Computed values

With MACE-MPA-0 (machine-learned potential), we obtain for PbAl2ZrO6 (P-3m1, #164) a formation energy per atom of -2.64 eV atom⁻¹.
With PET-OMat-S (machine-learned potential), we obtain for Pt6SnSb (Fm-3m) a polycrystalline longitudinal elastic wave velocity vl of 3.627 km/s, a vt (polycrystal) of 1.412 km/s and a θD from the mean sound velocity of 185.8 K.
With rVV10, we obtain for Nb4Si3GeS4 (I-42m, #121) a D(E) averaged from about 0.4 eV below to about 0.4 eV above EF of 0.482 states/eV per atom, a Voigt–Reuss–Hill shear modulus of 67.68 GPa, a VRH-averaged elastic modulus E of 172.4 GPa, an elastic constant C11 of 269.1 GPa, an elastic constant C12 of 62.93 GPa and an elastic constant C13 of 94.18 GPa.
Calculations on HfAgZn (P-6m2, #187) with LAK yield a D(E) averaged from about 0.2 eV below to about 0.2 eV above EF of 0.629 states/eV per atom and a mean Fermi speed of 4.794 10⁵ m/s.
With HSE06+BSE, we obtain for LaCl2Br (R-3m, #166) (remark: doubtful) a lowest direct exciton binding energy of 0.972 eV, a spectral position of the lowest-energy bright exciton of 3.731 eV and a refractive index n at 589 nm with electron-hole interaction of 2.037.
With SevenNet-0 (machine-learned potential), we obtain for Bi2TlO4F (C2/m) a volume of 15.1 Å³/atom.
Calculations on GaAlIn2NAs3 (Pmm2, #25) with PET-OMAD-S (machine-learned potential) (remark: without LO-TO splitting) yield a highest-frequency Γ mode without LO–TO splitting of 485 cm^-1.
With optB86b-vdW, we obtain for half-Heusler TiPtGe (+3% biaxial strain in (110), no Poisson relaxation) a theoretical lowest direct bandgap of 1.491 eV.
Calculations on InGaAl4N3P3 (Cm, #8) with r2SCAN yield a volume of 15.8 Å³/atom.
With PBEsol, we obtain for AgInSnS4 (I-4) an electron effective mass of 0.16 m₀.
Calculations on YInSbAsO8 (I-4m2, #119) with MACE-MPA-0 (machine-learned potential) yield a bulk modulus K of 131 GPa.
Calculations on Ba3SrCa2F6 (C2/m) with SevenNet-l3i5 (machine-learned potential) (remark: doubtful: it relaxed to a cell whose proportions differ from the given one's by over 8%) yield a formation energy per atom of -2.88 eV atom⁻¹.
With r2SCAN0, we obtain for K4Na2AsBi (P-6m2, #187) a theoretical lowest direct bandgap of 1.270 eV.
Calculations on ScGaAl2N4 (Pmm2, #25) with LDA (remark: doubtful: it includes the strain energy of another functional's geometry) yield a formation energy per atom of -1.47 eV atom⁻¹.
With DD-r2SCANH+SOC, we obtain for Mg2ScAl3O8 (Cm) a theoretical bandgap energy of 6.70 eV.
Calculations on Sc2HfCu (P4/mmm, #123) with r2SCAN (remark: without LO-TO splitting) yield a highest-frequency Γ mode without LO–TO splitting of 189 cm^-1.
Calculations on NaCuInGaTe4 (I-4, #82) with HSE06 yield a volume of 32.5 Å³/atom.
Calculations on Ba2LaFeO6 (Fm-3m, #225) with PBEsol (remark: not the ground state) yield a maximum spin magnetic moment on a single atom of 2.321 μB.
With PBEsol, we obtain for Ti2FeIr2PdAl2 (P-4m2, #115) (+2% (001) biaxial strain) a theoretical bandgap energy of 0.00 eV.
Calculations on TaVSn (Imma, #74) with r2SCAN yield a formation energy per atom of 0.12 eV atom⁻¹.
Calculations on AlHf4N4 (I4/m, #87) with GAM yield a D(E) averaged from about 0.2 eV below to about 0.2 eV above EF of 0.467 states/eV per atom.
With PBEsol, we obtain for K2SeS (P6_3mc, #186) a direction-averaged hole mass mh (harmonic mean) of 0.913 m₀, a Voigt–Reuss–Hill shear modulus of 9.83 GPa, a VRH-averaged elastic modulus E of 24.69 GPa, a max. Γ phonon freq. (computed cell) of 356.0 cm^-1, an enthalpy of mixing ΔH_mix from the P63/mmc end members KS and KSe of 9.318 meV per atom and a polycrystalline Poisson's ratio ν (Hill average) of 0.256.
Calculations on InAlPAs (Pmm2, #25) with PBEsol yield a minimum optical phonon frequency ω_min at the Γ point (imaginary modes negative) of 45.52 cm^-1.
Calculations on AgBO2 (silver metaborate) (C2/c, #15) with r2SCANh yield a theoretical lowest direct bandgap of 2.916 eV.